Simulation summary

the 180° domain wall on (10-10) in wurtzite GaN, the zigzag inversion boundary IDB* by r²SCAN+rVV10 (remark: not checked against measurements; small changes of the gap are unreliable) => computed band gap (of a single domain, on the supercell's k-mesh) 2.37 eV, computed band gap (with the walls, on the supercell's k-mesh) 2.38 eV, valence band edge relative to a single domain's 0.02 eV, conduction band edge relative to a single domain's 0.03 eV
wurtzite-structure Al0.67Sc0.33N with 16.7% of its cation sites occupied by Y, film orientation (0001), -3% biaxial strain, Al24Sc16Y8N48 simulation cell, one quasi-random structure by r²SCAN (remark: the same calculation in HSE06 missed its lab check) => computed band gap (counting any defect levels) 3.29 eV
perovskite SrTiO3 with 1 La for Sr and 1 Li for Sr in 8 formula units, lowest arrangement found, stress-free, space group Amm2 by HSE06 on r²SCAN+rVV10 geometries (remark: not checked against measurements) => computed band gap 3.73 eV
layered hexagonal (held flat) AlN with Sc on 33.3% of the cation sites, with the dopants confined to every second basal plane, stress-free, Al32Sc16N48 cell by DFT-LDA (remark: the same calculation in HSE06 missed its lab check) => computed band gap (counting any defect levels) 1.93 eV
Hf0.5Zr0.5O2:Al,Gd (P21/c monoclinic), Al on 6.25% and Gd on 6.25% of cation sites, compensating vacancies on 3.12% of O sites, fully relaxed, single Hf14Zr14Al2Gd2O62 SQS by DFT-LDA (remark: not checked against measurements; a more distorted form of the stress-free monoclinic phase is lower; 4f levels left out) => computed band gap (counting any defect levels) 3.73 eV
polar orthorhombic (Pca21) Hf0.5Zr0.5O2 with S on 3.12% of the anion sites, stress-free, one quasi-random Hf16Zr16O62S2 cell, uniform polarization reversal with oxygen crossing the cation planes, through Pbcm by HSE06 on r²SCAN+rVV10 geometries => computed band gap (at the transition state) 3.97 eV
Ca3Zr2O7 in Cmc21 by HSE06 on r²SCAN+rVV10 geometries => computed band gap 5.70 eV
P21/c Hf0.5Zr0.5O2 with 6.25% of the cations replaced by Sc, charge-balanced by O vacancies at 1.56% site concentration, in-plane lattice fixed to the polar phase's (001) plane at +2% biaxial strain, most stable orientation of this phase, one Hf15Zr15Sc2O63 special quasirandom structure by DFT-LDA (remark: not checked against measurements) => computed band gap (counting any defect levels) 3.42 eV
orthorhombic antipolar HfO2 (space group No. 61, Pbca) containing scandium on 6.25% and tantalum on 6.25% of its cation sites, fully relaxed, single Hf28Sc2Ta2O64 SQS by HSE06 on r²SCAN+rVV10 geometries (remark: not checked against measurements) => computed band gap (counting any defect levels) 5.40 eV
wurtzite ZnO:Ge with 4.17% cation-site substitution and 4.17% of cation sites vacant for charge compensation, fully relaxed, single Zn44Ge2O48 SQS by DFT-LDA (remark: the same calculation in HSE06 missed its lab check) => computed band gap (counting any defect levels) 0.65 eV
P42/nmc-phase ZrO2 whose cation sites are 6.25% In and whose O sites are 1.56% vacant, the vacancies compensating the dopant, fully relaxed, single Zr30In2O63 SQS by HSE (remark: not checked against measurements) => computed band gap (counting any defect levels) 5.23 eV
an antiparallel bilayer of HfS2 in AbC AcB stacking, at +2% biaxial strain, sites lettered from the bottom, anions in capitals by DFT-LDA (remark: not checked against measurements) => computed band gap 1.13 eV
Ce-doped monoclinic HfO2 (P21/c) with 12.5% of cation sites substituted, fully relaxed, single Hf28Ce4O64 SQS by HSE06 on r²SCAN+rVV10 geometries (remark: not checked against measurements) => computed band gap (counting any defect levels) 3.95 eV
wurtzite GaN with Nd on 25% of the cation sites, stress-free, one quasi-random Ga36Nd12N48 cell by r²SCAN+rVV10 (remark: the same calculation in HSE06 missed its lab check; 4f levels left out) => computed band gap (counting any defect levels) 1.83 eV
tetragonal (P42/nmc) ZrO2 with Y on 6.25% of the cation sites, Ti on 3.12% of the cation sites and compensating vacancies on 1.56% of the O sites, stress-free, one quasi-random Zr29Y2TiO63 cell by HSE06 on r²SCAN+rVV10 geometries (remark: not checked against measurements) => computed band gap (counting any defect levels) 5.31 eV
monoclinic (P21/c) ZrO2 with C on 3.12% of the cation sites, stress-free, one quasi-random Zr31CO64 cell by HSE (remark: not checked against measurements) => computed band gap (counting any defect levels) 5.30 eV